We ran DD-r2SCANH on C11H17NO3 [P1, triclinic] (+1.5% [001] uniaxial strain, lateral dimensions fixed) and found that its theoretical Eg^dir is 7.829 eV.